First-principles data

formula, symmetry, theory, ΔHf [eV/atom]
Mg7Si2Te3, Imm2, DFT-PBE, -0.46